r2SCAN+rVV10 gives a (100) slab of BiSc6Se3 (P2_1/m) (10.0 Å thick layer) a work function of 3.11 eV.
MS-B86bl gives a neutral In-on-Pd antisite in PtPd4InGe (P4/mmm) (28-atom cell, from the pure elements) (remark: doubtful: it includes the strain energy of another functional's geometry) a defect formation energy of 0.11 eV.
r2SCAN predicts that a thin film exposing the (110) face of Al2MnV (ca. 12 Å thick) (remark: doubtful) has a net moment of 0.18 μB per atom.
r2SCAN+D3(BJ)-ATM gives the Sn_i⁰ defect in Sn2ZnMg3O8 (Imm2) (28 atoms per supercell) a computed widest gap near the Fermi level of 1.173 eV and a computed gap between filled and empty levels of 1.173 eV.
optB86b-vdW gives the V_Y⁰ defect in FeYGe2 (R-3m) (32 atoms per supercell) (remark: not the ground state; doubtful) a net spin moment of the cell of 11.42 μB.
r2SCAN predicts that a (11-20) slab of Be2LiNaAs2 (P-3m1) (3.8 Å thick layer) has a computed band gap of 2.01 eV.
PET-OMat-S (machine-learned potential) gives a (11-20) slab of Ni3CoFe (R3m) (4.9 Å thick layer) a surface energy of 2.40 J/m².
r2SCAN+SOC gives the Sr_La⁰ defect in Ti2LaSrO6 (Pmn2_1) (40 atoms per supercell) a density of states within about 0.4 eV of the Fermi level of 0.248 states/eV per atom.
HSE06 predicts that AlCoTi (P6_3/mmc) (remark: doubtful: the average over energy may be far from the value at the Fermi level itself, and can even change the other way) has a density of states within about 0.4 eV of the Fermi level of 0.189 states/eV per atom.
HSE06 predicts that a (010) slab of ReUB4 (Cmmm) (4.6 Å thick layer) has a work function of 3.24 eV.
r2SCAN predicts that AlCuPt2 (I4/mmm) has a density of states within about 0.2 eV of the Fermi level of 0.226 states/eV per atom and a mean Fermi velocity of 10.12 10⁵ m/s.
MACE-MPA-0 (machine-learned potential) predicts that a (11-20) slab of NbKO3 (R-3) (10.9 Å thick layer) has a surface energy of 0.32 J/m².
MACE-MPA-0 (machine-learned potential) gives the V_Al⁰ defect in AlTaMg2B8 (P6/mmm) (48-atom supercell, referenced to the pure elements) a defect formation energy of 1.51 eV.
PET-OMAD-S (machine-learned potential) predicts that In3Rh2 (P-3m1) has an elastic constant C44 of 41.27 GPa, a Poisson's ratio (Hill average) of 0.332, a longitudinal speed of sound in a polycrystal of 4.385 km/s, a transverse speed of sound in a polycrystal of 2.201 km/s and an elastic Debye temperature of 275.9 K.
HSE06 predicts that the Li_Hg defect in HgCd3S2Se2 (R3m) (substituted fraction x = 1/4) has a computed widest gap near the Fermi level of 1.511 eV and a computed gap between filled and empty levels of 0.000 eV.
PET-OMat-S (machine-learned potential) predicts that the (010) surface of Nb2AsP (Imm2) (5.1 Å film) has a surface energy of 2.21 J/m².
HSE06 predicts that a (100) slab of Ti2Sr2AsSbOF2 (I4mm) (4.0 Å thick layer) has an ionization potential of 3.51 eV.
PBEsol gives the Sb_B defect in c-BP (substituted fraction x = 1/27) a substitution energy of 6.07 eV.
TASK predicts that a (11-20) slab of CuNi3Ti2 (P-3m1) (8.3 Å thick layer) has a computed band gap of 0.00 eV.
r2SCAN+D3(BJ) predicts that a neutral Ba vacancy (site 1 of 2) in Ba4TaRu3O12 (R-3m) (40-atom cell, from the pure elements) (remark: doubtful: it includes the strain energy of another functional's geometry) has a defect formation energy of 6.94 eV.
AM05 predicts that AuPd2Si4 (R-3m) has a density of states within about 0.4 eV of the Fermi level of 0.317 states/eV per atom.
PBEsol predicts that a (101) slab of Ir2RuW3 (P4/mmm) (10.7 Å thick layer) has a surface energy of 3.54 J/m².
r2SCAN predicts that Sn4Ir4ZrHf3 (Pm) has a volume of 19.4 Å³ per atom.
PBEsol gives a thin film exposing the (001) face of Sr2SbBr (~10 Å thick ({100} of the parent cubic lattice), outermost Sb replaced by P) an ionization potential of 3.46 eV.